product complex for the gas-phase abstraction reaction VOCl3 + SiCl3 → VOCl2 + SiCl4, 2S+1 = 2 by ωB97X-D3(BJ) -> V-Cl distance (bond that the reaction breaks) 3.72 Å, V-Cl Mayer bond order (bond that the reaction breaks) 0.00, Si-Cl distance (bond that the reaction forms) 1.99 Å, Si-Cl Mayer bond order (bond that the reaction forms) 1.33
transition state for the gas-phase ligand-exchange reaction VOCl3 + SiH2I2 → VOCl2I + SiH2ClI, singlet pathway by ωB97X-D3(BJ) -> V-Cl distance (breaking bond) 2.43 Å, V-Cl Mayer bond order (breaking bond) 0.60, Si-I distance (breaking bond) 2.71 Å, Si-I Mayer bond order (breaking bond) 0.63, V-I distance (forming bond) 2.66 Å, V-I Mayer bond order (forming bond) 0.83
complex of V(C2H5)Cl3 with Zn(C2H5)Cl formed when VCl4 and Zn(C2H5)2 exchange ligands in the gas phase, 2S+1 = 2 by ωB97X-D3(BJ) -> V-Cl distance (bond that the reaction breaks) 2.43 Å, V-Cl Mayer bond order (bond that the reaction breaks) 0.62, Zn-C distance (bond that the reaction breaks) 4.57 Å, Zn-C Mayer bond order (bond that the reaction breaks) 0.00, V-C distance (bond that the reaction forms) 2.02 Å, V-C Mayer bond order (bond that the reaction forms) 1.05
bimolecular gas-phase insertion step SiCl2 + VOCl3 → VO(SiCl3)Cl2 by ωB97X-D3(BJ) -> V-Cl distance (reacting bond in the first reactant) 2.12 Å, V-Cl Mayer bond order (reacting bond in the first reactant) 1.12, Hirshfeld charge on the V in the first reactant 0.45 e